Calculated properties

## intermetallic Co₂Pt (Cmcm), spins up-down-up-down
r2SCAN results
remark: doubtful
energy relative to the parallel start: 390.1 meV per Co atom

## Na₂CoF₂Cl₂ (C2/m), spins up-down-up-down
HSE06 results
remark: doubtful
energy relative to the parallel start: -0.275 meV per Co atom

## intermetallic CoPd₂ (Immm), spins 90° spiral
PBEsol results
remark: doubtful
energy relative to the parallel start: 61.63 meV per Co atom

## intermetallic Ir₅Co (Amm2), spins up-down-up-down
AM05 results
remark: doubtful
energy relative to the parallel start: 12.11 meV per Co atom

## intermetallic WIr₂Co (I4/mmm), spins up-up-down-down
MS1 results
remark: doubtful
energy relative to the parallel start: 60.08 meV per Co atom

## Ir2CoPt (P4mm), spins 90° spiral
PBEsol results
remark: doubtful
energy relative to the parallel start: 60.74 meV per Co atom

## intermetallic CoCu₃ (Cmcm), spins up-down-up-down
HISS results
remark: doubtful: the result may owe much to the strain of another method's geometry
energy relative to the parallel start: -7.183 meV per Co atom